Calculated properties

* Ti3TaGa2N2 (P3m1): r2SCAN a 3.001 angstrom, unit cell dimension c 13.44 angstrom, crystal density 7.797 g/cm^3, average nearest-neighbour interatomic distance 2.260 angstrom
* B5N4P (I-4, No. 82): r2SCAN lowest optical-branch frequency at the BZ center (negative for an imaginary mode) 513.2 1/cm, lattice thermal conductivity (κxx + κyy + κzz)/3 at 300 K 173.1 W/(m·K), κL (⊥ c, 300 K) 169.8 W/(m·K), κL,c(300 K) 179.6 W/(m·K), directionally averaged lattice thermal conductivity at 300 K without isotope scattering 198.8 W/(m·K)